Computed values

Crystal & Symmetry & System & Functional & Remark & Result \\
\hline
amorphous SiO$_2$ with 4.1 OH groups/nm² & - & surface O atom (bonded to Si, and to Hf of the adsorbate; 0.5 Å below the adsorbate-free surface's top heavy atom; one of 2 alike) beside the adsorbed product of the step O-H* + O-HfCl3* → (O)2HfCl2* + HCl (earlier: HfCl4 binds at O-H and loses Cl as HCl), coverage 0.69 per nm² & r2SCAN on r2SCAN+rVV10 geometries & one small patch, and a learned potential made the glass; the surface is metastable, as it has a lower form; the product may have lower forms & ground-state QTAIM charge of O -1.41 e; QTAIM charge of O in the presence of the core hole, including the hole's charge -0.80 e; initial-state O 1s CLS range over like atoms (max − min) 0.12 eV \\
InGaZnO$_4$ in a low-density amorphous state at 5.24 g/cm³ & - & O atom (bonded to 2 Ga and 1 Zn; 3.81 Å from the defect) at interstitial H (charge +1; as a hydroxyl; nearest metals Ga at 2.4 Å, Ga at 2.5 Å, Zn at 2.9 Å, Zn at 3.1 Å and Ga at 3.2 Å) & HSE06 on r2SCAN geometries & such values missed their lab check; a learned potential made the glass & C_Q (e²qQ/h) of ¹⁷O 5.65 MHz \\
Ru & P63/mmc & free-standing 0.94 nm diameter [2-1-10] nanowire, 14 atoms per repeat & PBEsol on rescaled r2SCAN geometries & not checked against measurements & per-atom excess energy E$_{exc}$ vs. bulk (0 K) 1.249 eV per atom; excess energy per unit nominal surface area at 0 K 3.53 J m⁻² \\